Computed values

[PBEsol ΔSCF on r²SCAN+rVV10 geometries] NH2/NH-terminated a-Si3N4 (4.3 NH2 nm⁻², 4.3 NH nm⁻²), Ru atom (in a molecule with no bond to the surface; bonded to 10 C) of intact adsorbed Ru(EtCp)2, adsorbed at a surface density of 0.86 × 10¹⁴ per cm² (remark: not checked against measurements; one small patch, and a learned potential made the glass; the surface is metastable, as it has a lower form; less sure for a transition metal in a compound): core-level Ru 3d5/2 binding-energy shift (relative to Ru bonded to 10 C in gaseous Ru(EtCp)2) = -0.91 eV
[RPBE ΔSCF on r²SCAN+rVV10 geometries] clean Ru(0001) surface, surface Ru atom (bonded to 9 Ru, and to 2 C and Ru of the adsorbate; 0.1 Å above the adsorbate-free surface's top heavy atom) beside intact adsorbed (benzene)(1,3-cyclohexadiene)ruthenium, adsorbed at a surface density of 0.99 × 10¹⁴ per cm² (remark: its lab check passed, but had no case like this; partly dissociated, with a bond stretched by over 18%): core-level Ru 3d5/2 binding-energy shift (relative to the substrate's own line) = -0.30 eV